NbTc on amorphous Al2O3 by r2SCAN with HSE06 band edges (remark: a learned potential made the glass; doubtful) -> hole barrier 4.346 eV
NiAl(110) deposited on baddeleyite-structured HfO2(−111) by r2SCAN+rVV10 (remark: this method failed a lab check: a work of adhesion's change between two substrates) -> work of separation 1.02 J/m², work of adhesion (at most twice the metal's surface energy) 1.02 J/m², contact angle 119 degrees
Ta2C(01-11) grown on GaP(110) by r2SCAN+rVV10 (remark: this method failed a lab check: work of separation) -> work of separation 2.09 J/m²
YScO3(100) grown on YNiSb(110) by r2SCAN+rVV10 -> work of separation 1.23 J/m², shortest distance across 2.06 Å, interface dipole -0.53 eV
a-Ta0.6Sc0.4O2.1 in contact with GaN by r²SCAN (remark: a learned potential made the glass) -> insulator density 6.029 g/cm³, insulator's optical permittivity 3.941
PdCu3(110) on top of GeS(001) by r2SCAN+rVV10 with HSE06 band edges (remark: this method failed a lab check: a barrier's change between two metals on one substrate) -> electron barrier 0.97 eV, hole barrier 0.72 eV
LaMg(111) grown on WS2(0001) by r2SCAN+rVV10 -> shortest distance across 2.65 Å, interface dipole -0.86 eV
Pd(001)/GaAs(001) interface with Sn on the Ga site, 1.56 × 10¹⁴ atoms per square centimeter by HSE06 (remark: a lone dopant may differ; an idealized interface; the same calculation in r2SCAN failed its lab check on Si and Ge) -> electron barrier 0.80 eV, hole barrier 0.55 eV
amorphous Nb0.6Dy0.4O2.1 on 4H-SiC by r2SCAN with hybrid band edges (remark: a learned potential made the glass; this method failed a lab check: barrier for electrons; 4f levels left out) -> electron barrier -0.291 eV
tetragonal ZnGeP2 (I-42d, #122) by HSE06 -> calculated band gap with spin-orbit coupling 1.87 eV [experiment: band gap 2.2 eV (chalcopyrite, 0 K, direct)]
HfSi2(010) grown on BaSrTi2O6(110) [perovskite (100)] by r2SCAN+rVV10 -> shortest distance across 2.09 Å, interface dipole 0.12 eV
Al(111) grown on hexagonal MoS2(0001) by r2SCAN+rVV10 (remark: this method failed a lab check: work of separation) -> work of separation 0.48 J/m²
P63/mmc Be(0001) on Fm-3m Pd(111) by r2SCAN+rVV10 -> work of separation 4.69 J/m², shortest distance across 2.14 Å, contact potential 0.07 eV
Pbca PdS2(001) on Fd-3m Ge(100) by r2SCAN+rVV10 with HSE06 band edges -> valence offset (film less substrate) -0.40 eV, conduction offset (film less substrate) -0.16 eV
Pd(001) deposited on LiCl(001) by r2SCAN+rVV10 with HSE06 band edges -> electron barrier 4.15 eV
N_Si at the C54-TiSi2(311)/Si(111) interface, 1.3 × 10¹⁴ atoms per square centimeter by r²SCAN (remark: another sort of site lies lower; an idealized interface; this method failed its lab check) -> shift of the electron barrier (doped less clean) -0.05 eV